Computed values

Compound & Case & Method & d_min(Ag-Rh) [angstrom] & QTAIM (Bader) atomic charge of the Ag solute [e] & Dilation normal to the GB plane relative to the clean GB [angstrom] \\
\hline
Ag at the Σ11 [1-10] symmetric tilt grain boundary with (113) boundary plane in fcc Rh & on Rh sites, solute coverage 1.19 atoms/nm² & r²SCAN & 2.75 & 0.06 & 0.02 \\